Computed values

wurtzite-stannite copper cadmium germanium sulfide by r2SCANh → net spin moment 0.00 μ_B/atom
monoclinic CdNaSbS3 in #15 by r2SCAN meta-GGA → net spin moment 0.00 μ_B/atom
Sc2N in R-3m by r2SCAN meta-GGA → net spin moment 0.00 μ_B/atom
AlAsO3 in Pnma by HSE06 hybrid DFT → net spin moment 0.00 μ_B/atom
rhombohedral InYSe2 in #166 by r2SCAN meta-GGA → net spin moment 0.00 μ_B/atom
Pt2AsSe in P-6m2 by r2SCAN+rVV10 → net spin moment 0.00 μ_B/atom
orthorhombic Bi4O4Se3 in #38 by rev-vdW-DF2 → net spin moment 0.00 μ_B/atom
HfBi in Cmcm by r2SCAN meta-GGA → net spin moment 0.00 μ_B/atom